DFT results

Task: estimate the PET-MAD-S 1.6 (machine-learned potential) result for MgZrN2 [I41/amd] (-2% biaxial strain in the (001) plane).
Answer: cell volume per atom 11 Å^3/atom

Task: estimate the DFT-PBEsol result for orthorhombic ordered MgP0.5Sb1.5 [No. 36].
Answer: cell volume per atom 31 Å^3/atom